DFT results

| crystal | space group | functional | result |
|---|---|---|---|
| PdY6Se5 | #12 | r2SCAN meta-GGA | elastic constant (C46) 16.8 GPa |
| Al2Ga2GeO8 | #12 | r2SCAN meta-GGA | electron density of states mass 0.36 m_e; effective density of conduction states at 300 K 5.5e+18 per cm³; distance to the next conduction band 2.04 eV; hole mass 4.4 m_e; hole density of states mass 5.9 m_e; effective density of valence states at 300 K 3.6e+20 per cm³ |
| Tl2Te2Se3 | #12 | r²SCAN+rVV10 | field gradient Vzz (Tl) 7.83 ×10²¹ V/m²; field gradient's asymmetry (Tl) 0.30; field gradient Vzz (Te) 52.4 ×10²¹ V/m²; field gradient's asymmetry (Te) 0.78 |
| Mn2PrBaO5 | #123 | r²SCAN+U | shear modulus 73.2 GPa; Young's modulus 185 GPa; Poisson ratio 0.26; density 6.30 g/cm³; hydrostatic bulk modulus 125 GPa; universal anisotropy index 0.46 |
| InAu3Cu4 | #51 | r2SCAN meta-GGA | mean interband ε2 from 800 to 2500 nm 34 |
| Al2InTlBr8 | #148 | HSE06 hybrid DFT | calculated band gap 4.35 eV |
| BiY5Se4 | #12 | r²SCAN+rVV10 | volume 25.1 Å³/atom |
| PtRhMnMg | #216 | r2SCAN meta-GGA | volume 14.7 Å³/atom |
| Au3BaSb | #63 | r²SCAN+rVV10 | volume 25.1 Å³/atom |
| Na2(SH)Br | P21/m | HSE06 hybrid DFT | calculated least direct gap 4.51 eV; calculated band gap with spin-orbit coupling 4.49 eV |
| AlZnY | #194 | r2SCAN meta-GGA | mean Bader basin volume (Y) 16.7 Å³; mean Bader basin volume (Zn) 25.3 Å³; mean Bader basin volume (Al) 20.0 Å³ |
| HgPbI2 | #160 | r²SCAN+rVV10 shifted to the HSE06 gap | refractive index at long wavelengths 2.51; electronic permittivity 6.32; refractive index at 589 nm 2.78; birefringence at long wavelengths 0.091; birefringence at 589 nm 0.148; onset of direct absorption at 1 per μm 2.77 eV |